According to r2SCAN+rVV10, BiGaMg (F-43m, cubic) has a volume of 26.3 Å³ per atom.

According to r2SCAN+rVV10, CsVSeS2 (P-1) has a volume of 27.8 Å³ per atom.

At the r2SCAN meta-GGA level, ZnMg2Ba (R3m, rhombohedral) shows a volume of 31.3 Å³ per atom.

According to r2SCAN+rVV10, PaAcNa2Se4 (P2/m, monoclinic) has a volume of 28.0 Å³ per atom.